First-principles data

| crystal | space group | case | functional | average volume per atom [Å^3/atom] |
|---|---|---|---|---|
| NiPd2Pt2 | I4/mmm, tetragonal | - | DFT-r2SCAN | 14 |
| TlBi5B10O24 | Pm, monoclinic | - | HSE06+D3 | 11 |
| Hg3CdO4 | C2 | - | r²SCAN+rVV10 | 15 |
| Zn2CoTa2O8 | C2/c, monoclinic | - | r²SCAN+U | 11 |
| CsMo(SO4)2 | P-3, trigonal | - | r²SCAN+U | 16 |
| Pd5Be4P | R-3m, rhombohedral | - | DFT-r2SCAN | 12 |
| K4PbI6 | R-3c, rhombohedral | - | r²SCAN+rVV10 | 42 |
| Hf3ZrSi2 | Fmm2, orthorhombic | - | DFT-r2SCAN | 19 |
| CsMo14Bi4 | P4/mmm | - | DFT-r2SCAN | 21 |
| Na3Pd4Sc3Te14 | R3m, rhombohedral | - | r²SCAN+rVV10 | 27 |
| BaPb2S3 | Immm, orthorhombic | - | r²SCAN+rVV10 | 28 |
| ZrNbNi6 | Cmmm, orthorhombic | - | DFT-PBEsol | 12 |
| K4CaSi2S6 | C2, monoclinic | - | DFT-HSE06 | 26 |
| Hg2Zn2Ti9N8 | R-3m, rhombohedral | no spin | DFT-r2SCAN | 12 |
| RhIr2 | P-3m1, trigonal | - | DFT-r2SCAN | 14 |
| Na2Li2Ru7Ga2Al6 | I4/mmm, tetragonal | - | r²SCAN+rVV10 | 15 |
| Mo5As4 | I4/m, tetragonal | - | DFT-r2SCAN | 17 |
| Cs3Li2MgPSeS | P4/nmm | - | rev-vdW-DF2 | 27 |
| GaB6 | R-3m | - | DFT-r2SCAN | 9 |
| BiNb2SbO8 | P21 | - | DFT-r2SCAN | 14 |
| Mn3Al2Sn | P4/mmm, tetragonal | - | DFT-r2SCAN | 16 |
| Zn16GaGe8Si8As31 | P1, triclinic | - | r²SCANh | 22 |
| Cs2MgTe2 | P42/mcm | - | r²SCAN+rVV10 | 44 |
| Ni7Zn4Te2 | P4mm, tetragonal | - | DFT-r2SCAN | 14 |
| MgZr12C8O8 | R-3m | - | DFT-r2SCAN | 13 |
| KTaW6S14 | P-6, hexagonal | - | r²SCAN+rVV10 | 23 |
| Ta2N3 | C2/m, monoclinic | no spin | DFT-r2SCAN | 12 |
| LiTl5Ag4S10 | Pc | - | r²SCAN+rVV10 | 25 |
| CsSc2Zr4N7 | P-6m2, hexagonal | - | r²SCAN+rVV10 | 13 |
| Sr2Sc3Ge4 | Pnma, orthorhombic | - | DFT-r2SCAN | 23 |
| RbIn3Ga2O8 | R-3m, rhombohedral | - | DFT-r2SCAN | 13 |
| Rb8Na3InAl4F24 | Pm-3m, cubic | - | DFT-r2SCAN | 15 |